Computed values

With rev-vdW-DF2, we obtain for the reaction CH3N(CH)CH3* → N(CH3)2* + CH* on Al/Cu-terminated θ-CuAl2(101) a d(C–N) at the transition state for the bond being cleaved of 2.20 Å, an absolute value of the transition-state imaginary frequency, frozen slab of 208 1/cm, a net adsorbate charge at the transition state from Bader analysis of -1.65 e and a ΔE<sub>ZPE</sub>‡ for the forward reaction of -0.11 eV.